r²SCAN+D3(BJ)-ATM predicts that Al_In (site 1 of 2) in CsInBr3 (R-3, No. 148) (1 in 6) has a ΔE_sub of -0.74 eV.
hybrid DFT (HSE06) gives a neutral O vacancy (site 1 of 3) in Ba2Zr3O8 (C2/m) (26-atom cell) a theoretical largest E_g near the Fermi energy of 3.435 eV and a theoretical electronic gap between occupied and empty levels of 1.587 eV.